DFT results

| crystal | system | method | remark | result |
|---|---|---|---|---|
| the aqueous cleavage of the Si-N bond of Si(NH2)2F-NHSiH3 (a cluster model of silicon nitride) by acetic acid | 3 further explicit waters, etchant at 1 mol/L, associative path | PBE0-D3(BJ)/SMD//B3LYP-D4 | this method missed its lab check; in ωB97M-V/SMD it lies below a neighboring minimum, so is no barrier from that side | relative Gibbs energy of TS2 (hydrogen transfer, 25 °C, separated reactants as zero) -6.8 kJ/mol; G(TS5) − G(separated reactants) for H transfer at 25 °C -11.6 kJ/mol |
| NH$_2$/NH-terminated β-Si$_3$N$_4$(0001) with 6.0 NH$_2$ nm⁻² and 6.0 NH nm⁻² | C atom (bonded to 2 H, C and Al; one of 3 alike) of intact adsorbed AlEt3, surface coverage 0.67 nm⁻² | HSE06 ΔSCF on r²SCAN+rVV10 geometries | its lab check passed, but had no case like this | C 1s XPS binding energy referred to the vacuum level of the surface before adsorption and calibrated to a single measured peak 287.00 eV |
| perovskite SrTiO$_3$ with 1 Mg and 2 Ta both substituting for Ti per 4 formula units | lowest-energy configuration found, zero stress, space group P1, pseudocubic axes a ≤ b ≤ c, single-domain response at 0 K and constant strain | PBEsol | the same calculation in r2SCAN+rVV10 missed its lab check; a very soft mode makes the permittivity uncertain along one axis; functionals disagree over twofold along one direction; omits the quantum motion that keeps real SrTiO3 non-polar | lowest principal static dielectric constant 222; principal static dielectric constant ε$_2$ (ε$_1$ ≤ ε$_2$ ≤ ε$_3$) 308; largest eigenvalue of the static dielectric tensor 1920 |
| gas-phase reaction TiCl3(NMe2) → TiHCl3 + MeN=CH2 | - | ωB97M(2)//PBE0-D3(BJ) | not checked against measurements; the saddle lies below the separated products | ΔH‡_298K for a single step 219.4 kJ/mol |